DFT results

* Ta (space group Im-3m), Ni<sub>i</sub> diffusion: PBEsol on r2SCAN geometries (remark: the same calculation in r2SCAN missed its lab check) highest transition-state energy, with the substitutional dopant as the zero of energy 2.68 eV